MgBe2B2O6 in Pnnm | DFT (PBEsol) (remark: doubtful: the cell and its end members may not have kept one structure) | mixing energy relative to Mg3B2O6 and Be3B2O6 in the Pnnm structure 95.77 meV atom⁻¹